First-principles data

| formula | space group | system | method | result |
|---|---|---|---|---|
| MgZn10Ga2 | Fmmm | - | DFT (r2SCAN) | Zn 3d electron count per atom (filled states) 10; EF-referenced center of mass of the occupied Zn 3d partial DOS -7.98 eV; Ga 4s electron count per atom (filled states) 1.5; EF-referenced center of mass of the occupied Ga 4s partial DOS -7.02 eV; Ga 4p electron count per atom (filled states) 3.3; EF-referenced center of mass of the occupied Ga 4p partial DOS -4.48 eV |
| Sc4Pt5Cu | P4/mmm | - | DFT (r2SCAN) | N(EF) including spin-orbit coupling 0.35 per eV per atom; cohesive energy including spin-orbit coupling 5.68 eV atom⁻¹ |
| NbVGaC | P-6m2 | - | DFT (r2SCAN) | average QTAIM charge of Nb 1.21 e; average QTAIM charge of V 1.25 e; average QTAIM charge of Ga -0.65 e; average QTAIM charge of C -1.82 e |
| La2RhSi2 | C2/m | - | DFT (r2SCAN) | Si 3p electron count per atom (filled states) 2.9; EF-referenced center of mass of the occupied Si 3p partial DOS -2.44 eV |
| NaIrAsO6 | P-31c | - | r2SCAN shifted to the HSE06 gap | theoretical absorption edge offset above Eg 0.04 eV; photon energy at which the direct absorption coefficient reaches 10 μm⁻¹ 1.98 eV; photovoltaic efficiency limit of a 0.5 μm film from direct optical transitions 28.3 % |
| Y2Pt4InSi3 | P-4m2 | - | DFT (r2SCAN) | reflectance dip wavelength 520 nm; dip reflectivity R_dip 38 % |
| Y5Rh2Au | I4/mcm | - | DFT (r2SCAN) | N(EF) including spin-orbit coupling 0.61 per eV per atom |
| TlCuZrTe2S | Cmcm | - | r2SCAN+rVV10 | S 3p PDOS at EF (states/eV/S atom) 0.008 |
| Ca4Pd3 | C2/m | - | DFT (r2SCAN) | interband ε2 at 3 eV 5.2; interband ε2 at 5 eV 3.8 |
| LaMoPO | P4/nmm | - | DFT (r2SCAN) | g(EF) 0.31 per eV per atom |
| Na3NpV2S6 | C2/m | recoil-free γ-ray resonance absorption by neptunium-237 | DFT (r2SCAN) | Np IS vs. NpAl2 -2 mm/s |
| WIrP | Pnma | - | DFT (r2SCAN) | C11 379 GPa; C12 189 GPa; C13 240 GPa; C22 448 GPa; C23 164 GPa; C33 484 GPa |
| MgIr2Ge | P4/mmm | - | DFT (r2SCAN) | g(EF) 0.31 per eV per atom |
| CaY2MoO6 | P1 | - | r2SCAN+U | EFG tensor eigenvalue Vzz for Ca 2.05 ×10²¹ V/m²; Ca quadrupolar asymmetry parameter ηQ 0.45; Ca quadrupolar coupling magnitude 2.02 MHz; maximum calcium nuclear quadrupole resonance (NQR) frequency 0.424 MHz; EFG tensor eigenvalue Vzz for Mo -10.9 ×10²¹ V/m²; Mo quadrupolar asymmetry parameter ηQ 0.26 |
| Au6Zn | R-3m | - | DFT (r2SCAN) | small-sphere absorption in water over the 400–700 nm range 36 μm²/μm³; small-sphere absorption in water over the 700–1350 nm range 0.56 μm²/μm³ |
| YMn8Fe4 | Cm | - | DFT (r2SCAN) | minimum Fe–Fe interatomic distance 2.36 Å; shortest Mn–Fe bond length 2.45 Å; minimum Mn–Mn interatomic distance 2.50 Å; shortest Y–Mn bond length 3.00 Å |
| Ti6Sb2N | P-3m1 | - | DFT (r2SCAN) | plasma frequency ωp 2.46 eV; square root of the mean-square Fermi velocity 1.96 ×10⁵ m/s; ρλ 17.1 ×10⁻¹⁶ Ω m²; smallest principal plasma frequency 2.40 eV; ħω_p (max) 2.56 eV; electrical resistivity times electron mean free path (ρ·λ) for transport along the best axis 16.5 ×10⁻¹⁶ Ω m² |
| VGa12Al6 | R-3 | - | DFT (r2SCAN) | Al quadrupolar coupling magnitude 6.28 MHz; maximum aluminum nuclear quadrupole resonance (NQR) frequency 1.88 MHz |
| BaAu2Ga | Pnma | - | DFT (r2SCAN) | unscreened Drude plasma energy 2.62 eV; lowest principal unscreened plasma frequency 2.09 eV; lowest plasmon frequency 10.32 eV; LSPR quality factor −ε′/ε″ (λ = 633 nm) 0.11; solar energy absorption of an opaque layer 43 %; T_lum (film thickness 10 nm) 31 % |
| K2AgEuCl6 | R-3m | - | r2SCAN+rVV10 | EFG tensor eigenvalue Vzz for K -0.23 ×10²¹ V/m²; K quadrupolar asymmetry parameter ηQ 0.00; K quadrupolar coupling magnitude 0.340 MHz; maximum potassium nuclear quadrupole resonance (NQR) frequency 0.170 MHz; EFG tensor eigenvalue Vzz for Ag -0.68 ×10²¹ V/m²; Ag quadrupolar asymmetry parameter ηQ 0.00 |
| Mg5Rh4Bi | P4/mmm | - | DFT (r2SCAN) | interband ε2 at 0.5 eV 83; interband ε2 at 0.75 eV 37; interband ε2 at 1 eV 24; interband ε2 at 1.25 eV 18; interband ε2 at 1.5 eV 18; interband ε2 at 2 eV 13 |
| NaNpF6 | Fm-3m | - | DFT (r2SCAN) | energy above hull (E_hull) 0.0 meV/atom; cohesive energy 4.83 eV atom⁻¹; ρ 3.79 g/cm^3; SOC-corrected formation energy -3.513 eV atom⁻¹ |
| MnPd8As2 | Cm | - | DFT (r2SCAN) | formation energy from the elements -0.4 eV atom⁻¹ |
| FrLiTe | P4/nmm | - | r2SCAN+rVV10 | energy above hull (E_hull) 0.0 meV/atom; ρ 5.56 g/cm^3; SOC-corrected formation energy -1.224 eV atom⁻¹ |